WC predicts that a (110)-oriented surface of Au1 Pt3 Zn4 in P4/mmm (4.0 Å thick layer) (remark: doubtful: it includes the strain energy of another functional's geometry) has a γ_surf of 2.00 J/m2.
DFT-r2SCAN gives a (100)-oriented surface of Ga1 Nb1 Zn1 in P4/nmm (7.3 Å thick layer) a γ_surf of 2.04 J/m2.